crystal  case  method  remark  initial-state Si 2p ΔBE referenced to the defect-free host (1 atom, distance to defect center 4.3 Å, algebraic minimum over 2 nonequivalent sites at that distance) [eV]  Si 2p BE(defective) − BE(pristine), initial state only, single atom, higher-valued of 2 kinds of site at 4.3 Å from the defect centre [eV]  defect-induced change in the 2p binding energy of one silicon atom 5.9 Å from the center of the defect (initial-state model, relative to the perfect crystal) [eV]  defect-induced change in the 2p binding energy of one silicon atom 6.4 Å from the center of the defect (initial-state model, relative to the perfect crystal) [eV]
diamond cubic silicon  B interstitial, charge -1  r²SCAN  such values missed their lab check; one k-point can split like atoms by about 0.3 eV; the frozen core may make Si's shifts 10 to 20% too large  -0.40  -0.23  -0.39  -0.29